DFT results

Mn on Ga's site at the As core of the perfect 60° dislocation in cubic gallium(III) arsenide (F-43m) (Burgers vector 1/2⟨110⟩, line along ⟨110⟩, glide plane (111), core structure: glide set, with a 5/7 ring and a single period, one defect per 16.0 Å of line) was studied in DFT-r2SCAN (remark: this method missed its lab check in Si; includes the potential of a charged line, which depends on the cell), where its segregation energy to the dislocation with EF at VBM + 0.16 eV, sign chosen so that positive means attraction equals 0.71 eV and its segregation energy to the dislocation with EF at VBM + 0.72 eV, sign chosen so that positive means attraction equals 0.55 eV.
Within HSE06 on r2SCAN geometries, W on Si's site at the C core of the Frank partial of vacancy type in SiC (P63mc) (4H polytype, Burgers vector 1/4[0001], line along ⟨11-20⟩, fault plane (0001), lowest core structure found, one defect per 12.3 Å of line) (remark: the same calculation in r2SCAN missed its lab check in Si) is found to have a segregation energy to the dislocation with EF at VBM + 0.74 eV, sign chosen so that positive means attraction of 1.85 eV and a segregation energy to the dislocation with EF at VBM + 2.27 eV, sign chosen so that positive means attraction of 2.46 eV.
Within HSE06 on r2SCAN geometries, rhenium replacing silicon at the Shockley partial of 90° character in cubic silicon (Fd-3m) (Burgers vector 1/6⟨112⟩, line along ⟨110⟩, glide plane (111), core structure: glide set, with the single-period reconstruction, one defect per 15.4 Å of line) (remark: the same calculation in r2SCAN missed its lab check) is found to have a segregation energy to the dislocation with EF at VBM + 0.1 eV, sign chosen so that positive means attraction of 1.32 eV and a segregation energy to the dislocation with EF at VBM + 0.98 eV, sign chosen so that positive means attraction of 1.33 eV.